DFT results

Calculations on a free-standing (101) film of 8 cation layers cut from polar orthorhombic (Pca21) HfO2 (polar axis c, with 1 × (3 O replaced by 2 N) on each face per 36 Å² cell, faces named by its polarization as cut) with PBEsol on r²SCAN+rVV10 geometries (remark: not checked against measurements; the film left that phase as it relaxed, and what it became depends on the search) yield an excess energy per surface area (mean of both faces, relative to the crystal and free NH3 and H2O at 0 K) of 3.496 J/m², an energy relative to the bulk monoclinic (P21/c) phase and free NH3 and H2O at 0 K of 1052.7 meV per cation, an energy change from the bare film (per 3 O replaced by 2 N, taking up NH3 and giving off H2O, negative if favorable) of 3.467 eV and a vacuum level at the polarization's positive face minus that at its negative face of 0.01 eV. With one-shot HSE06 on r²SCAN+rVV10 orbitals and geometries, we obtain for a Pbcn ZrO2 (010) slab in vacuum (2 cation layers) (clean slab, indexed to a 5.0 × 5.6 × 5.2 Å bulk cell) (remark: not checked against measurements; the Pbcn crystal isn't quite a minimum; the film left that phase as it relaxed, and what it became depends on the search) an excess energy per surface area (mean of both faces, relative to the crystal) of 1.134 J/m² and an energy relative to the bulk monoclinic (P21/c) phase of 1030.6 meV per cation.